compound  system  functional  remark  result
fluorinated monoclinic HfO2(-111), with 18.3 F per nm²  ligand transfer F* + SnCl4 → Cl* + SnFCl3, which hands Cl to a top Hf atom (originally bonded to 5 F and 3 O), 1.31 nm² cell  ωB97M-V//r2SCAN+rVV10  not checked against measurements; the starting site has a lower form; the surface is metastable, as it has a lower form  energy of the deepest well located, relative to the separated reactants -0.79 eV; reaction energy from the most stable bound state found to the separated products 1.53 eV
(100) facet of HfF4  ligand transfer F* + SiCl(CH3)3 → Cl* + SiF(CH3)3, which hands Cl to a top Hf atom (originally bonded to 6 F), 1.52 nm² surface cell  r2SCAN+rVV10  not checked against measurements  energy of the deepest well located, relative to the separated reactants -1.51 eV; reaction energy from the most stable bound state found to the separated products 1.35 eV
β-phase ZrF4(-111)  ligand transfer F* + AlCl(CH3)2 → CH3* + AlFCl(CH3), which hands CH3 to a top Zr atom (originally bonded to 6 F), 1.80 nm² surface cell  r2SCAN+rVV10  not checked against measurements  energy of the deepest well located, relative to the separated reactants -1.75 eV; reaction energy from the most stable bound state found to the separated products 2.24 eV
5-coordinated surface site of GaF3 (01-12)  ligand transfer F* + TiCl4 → Cl* + TiFCl3, which hands Cl to a top Ga atom (originally bonded to 5 F), 2.01 nm² surface cell  RPBE//r2SCAN+rVV10  not checked against measurements  energy of the deepest well located, relative to the separated reactants -0.17 eV
(010) surface of fluorinated β-Ga2O3, 11.6 F atoms/nm²  ligand transfer F* + AlCl2(CH3) → Cl* + AlFCl(CH3), which hands Cl to a top Ga atom (originally bonded to 3 F and 2 O), 1.37 nm² surface cell  RPBE//r2SCAN+rVV10  not checked against measurements; the surface is metastable, as it has a lower form  energy of the deepest well located, relative to the separated reactants -1.47 eV; reaction energy from the most stable bound state found to the separated products 1.02 eV
ZnF2(110) + 1 ZnF2 unit  ligand transfer F* + Sn(acac)2 → acac* + SnF(acac), which hands acac to the added Zn atom (originally bonded to 5 F), 1.65 nm² surface cell  ωB97M-V//r2SCAN+rVV10  not checked against measurements  energy of the deepest well located, relative to the separated reactants -3.00 eV; reaction energy from the most stable bound state found to the separated products 1.88 eV